DFT results

1. orthorhombic MgGeN2 (Pna2_1): r2SCAN net magnetization 0.00 Bohr magnetons per atom
2. PbCdF4 (I41/amd): r2SCAN net magnetization 0.00 Bohr magnetons per atom
3. AcPtSn (P21/c): r²SCAN+rVV10 net magnetization 0.00 Bohr magnetons per atom
4. CsCl-type InLa (Pm-3m): r2SCAN net magnetization 0.00 Bohr magnetons per atom
5. VRbB2O6 (Pmn2_1): r2SCAN net magnetization 0.00 Bohr magnetons per atom
6. Mg2OsSi3 (P63/mmc): r2SCAN net magnetization 0.00 Bohr magnetons per atom
7. Pa3Ir (Pm-3m): PBE net magnetization 0.00 Bohr magnetons per atom
8. LiPdIn2 (Fm-3m): r²SCAN+rVV10 net magnetization 0.00 Bohr magnetons per atom
9. 2H-MoSe2 (P6_3/mmc): optB86b-vdW net magnetization 0.00 Bohr magnetons per atom
10. Ga4In3Pd3 (Im-3m): r²SCAN+rVV10 net magnetization 0.00 Bohr magnetons per atom
11. Ag3Rb3As2 (R-3m): r²SCAN+rVV10 net magnetization 0.00 Bohr magnetons per atom
12. Na2O (Fm-3m): PBEsol net magnetization 0.00 Bohr magnetons per atom
13. NiBaKF7 (P2_1/m): r²SCAN+U net magnetization 0.00 Bohr magnetons per atom
14. Mo6Zr2Ce (P-3m1): PBE net magnetization 0.00 Bohr magnetons per atom
15. Al4BaNaO6N (Pna2_1): PBEsol net magnetization 0.00 Bohr magnetons per atom
16. CrFeK4O8 (Pmn2_1): r²SCAN+U (remark: the magnetic order is undecided) net magnetization 0.14 Bohr magnetons per atom
17. HgTlNaF6 (I4mm): r2SCAN net magnetization 0.00 Bohr magnetons per atom
18. NbGaTe (P4/nmm): r2SCAN net magnetization 0.00 Bohr magnetons per atom
19. Cs2SnCl4 (I4/mmm): r²SCAN+rVV10 net magnetization 0.00 Bohr magnetons per atom
20. Y2LiCsO4 (P6_3mc): r2SCAN net magnetization 0.00 Bohr magnetons per atom
21. TiMgF6 (R-3): r2SCAN net magnetization 0.00 Bohr magnetons per atom
22. Pt2CsGe2 (I4/mmm): r2SCAN net magnetization 0.00 Bohr magnetons per atom
23. ZrGeTe (Cmcm): PBE net magnetization 0.00 Bohr magnetons per atom
24. FeCuBa2O5 (Pmmm): r²SCAN+U net magnetization 0.50 Bohr magnetons per atom